First-principles data

SrZrFe4 (space group F-43m, cubic), spin-polarized, FM by TPSS => electronic density of states near the Fermi level (within about 0.2 eV) 1.115 states/eV per atom, electron spin polarization in an energy window around E_F -52.46 %, maximum site-projected spin moment 2.213 Bohr magnetons